Calculated properties

Q: What does r²SCAN and r²SCAN+rVV10 give for Hg2TeO3 (Pma2)?
A: The n (E ∥ a) is 2.234, the refractive index nb (E ∥ b) is 2.226 and the refractive index for light polarized along the c axis is 2.237.